Calculated properties

r2SCAN gives triclinic Ni$_2$PtSe$_4$ in P-1, no. 2 a reflectance at 450 nm of 48 %, a reflectance at 550 nm of 52 %, a reflectance at 633 nm of 53 % and a reflectance at 650 nm of 54 %.

HSE06 gives C2H9MnNO7P2 in Cc a calculated smallest valence-to-conduction band separation at the same k-point of 5.68 eV.